Computed values

(2×1)-reconstructed Ge(100) with each dimer atom capped by a single H compared with amorphous SiO2 bearing 4.1 OH/nm², initial uptake of B2H6 with no inhibitor, p_precursor = 10 Pa by transition-state theory on rev-vdW-DF2//r2SCAN+rVV10 (no better than guessing on published processes) (remark: this method missed its lab check on sticking probabilities; first steps on ideal surfaces, not a film's selectivity; one patch of a glass that a learned potential made; the slab has a lower form; this approach missed its lab check on selectivity; uptake on H-terminated Ge is rough) -> log10 uptake selectivity (rate on H-terminated Ge over rate on SiO2) at 400 °C -3.0, log10 uptake selectivity (rate on H-terminated Ge over rate on SiO2) at 500 °C -2.5, log10 uptake selectivity (rate on H-terminated Ge over rate on SiO2) at 600 °C -2.1